Mg on Cu's site in amorphous Cu50Zr50, mean over sites
functional: RPBE on r2SCAN geometries
remark: not checked against measurements; a learned potential made the glass; only 1 site gave a value; sites were chosen for an easy hop of the host's atom
solute–vacancy binding energy for an adjacent Cu vacancy (positive = attraction): 0.43 eV